DFT results

Formula	System	Functional	Remark	Quadrupole coupling C_Q of ¹¹⁵In [MHz]	Field-gradient asymmetry η
amorphous InGaZnO4 of low density (4.75 g/cm³)	In atom (with a share of the trapped electrons; neighbours O at 2.28 and 2.30 Å; nearest metal Zn at 3.41 Å; 3.56 Å from the defect) at interstitial H (charge -1; as a hydroxyl; nearest metals Ga at 2.3 Å, In at 2.6 Å, Zn at 3.0 Å, Ga at 3.1 Å and In at 3.1 Å)	HSE06 on r2SCAN geometries	such values missed their lab check, which had only other elements; a learned potential made the glass; metals trap two of the electrons, and in HSE06 such forms are almost never as stable as charge +1	302	0.27